Calculations on C₂CdKO₆ in C2/c, monoclinic with r²SCAN yield a ΔEf of -1.47 eV per atom. With r²SCAN, we obtain for CrMnPd14 in P4/mmm a Vzz(Cr) of 0.70 ×10²¹ V/m², an electric field gradient asymmetry η at the chromium nucleus of 0.00, an absolute value of eQV_zz/h at the chromium nucleus of 2.53 MHz, a position of the highest-frequency peak in the chromium NQR spectrum of 1.26 MHz, a Vzz(Mn) of -0.27 ×10²¹ V/m² and an electric field gradient asymmetry η at the manganese nucleus of 0.00. Calculations on Ba3ScSb3 in P21/c with r2SCAN+rVV10 yield an elastic constant C44 of 16.1 GPa, an elastic constant C55 of 14.9 GPa, an elastic constant C66 of 15.6 GPa, an elastic constant C15 of -5.1 GPa, an elastic constant C25 of 0.4 GPa and an elastic constant C35 of -1.4 GPa. With r²SCAN, we obtain for Nb₄VW₅ in P4/mmm, tetragonal a dNN(V–W) of 2.71 Å and a dNN(Nb–W) of 2.78 Å. With r2SCAN with spin–orbit coupling, we obtain for CsBaPaO4 in I4mm a ΔSO of 1.15 eV, a spin splitting ΔEVB of 83 meV, a linear-in-k valence-band spin-splitting parameter of 0.40 eV Å and a spin splitting of the conduction band of 61 meV. With r2SCAN+U+rVV10, we obtain for BaCsI₈Mn₂ in P3̄, trigonal a ΔEf of -1.13 eV per atom. With r²SCAN, we obtain for CoEr₈Ga₃ in P6₃mc, hexagonal a density of states at the Fermi level of 0.049 per eV per atom. With r2SCAN with spin–orbit coupling, we obtain for C₄H₉N₃O₆ in P1, triclinic a spin splitting ΔEVB of 0.00 meV and a spin splitting of the conduction band of 0.00 meV. Calculations on OSeZr in P2₁3, cubic with r2SCAN shifted to the HSE06 gap yield a long-wavelength index of refraction of 2.76, an electronic part of the relative permittivity (εel) of 7.60, a real part of the complex refractive index at 589 nm of 2.94, a Vd of 13, a threshold energy for direct absorption of 1 per micrometer of 3.62 eV and a calculated excess of the optical onset over the energy gap of 0.67 eV. Calculations on RbSb₃Se₅ in Pnma, orthorhombic with r2SCAN with spin–orbit coupling yield a spin splitting ΔEVB of 0.00 meV, a linear-in-k valence-band spin-splitting parameter of 0.00 eV Å, a spin splitting of the conduction band of 0.00 meV and a spin-splitting parameter α of the conduction band of 0.00 eV Å. With r2SCAN shifted to the HSE06 gap, we obtain for BiCa₂GdO₆ in R3, rhombohedral a long-wavelength index of refraction of 2.00, an electronic part of the relative permittivity (εel) of 4.00, a real part of the complex refractive index at 589 nm of 2.06, a double refraction at long wavelengths of 0.035, a birefringence (λ = 589 nm) of 0.037 and a Vd of 20. Calculations on Br₆SrTlU in P3̄1c, trigonal with r2SCAN+U yield a Vzz(Br) of -8.08 ×10²¹ V/m², an electric field gradient asymmetry η at the bromine nucleus of 0.62, an absolute value of eQV_zz/h at the bromine nucleus of 60.3 MHz and a position of the highest-frequency peak in the bromine NQR spectrum of 32.0 MHz.